First-principles data

formula & symmetry & method & remark & formation energy referenced to the Pm-3m phases of SrTiO$_{3}$ and CaTiO$_{3}$ [meV atom⁻¹] \\
\hline
CaO$_{6}$SrTi$_{2}$ & Fm-3m, cubic & PET-OMat-S+D3(BJ) (machine-learned potential) & doubtful: the cell and its end members may not have kept one structure & 2.387 \\